First-principles data

formula; space group; functional; wavelength (dip in reflectance) [nm]; reflectance (dip in reflectance) [%]
TiTaMo; #12; r2SCAN; 480; 51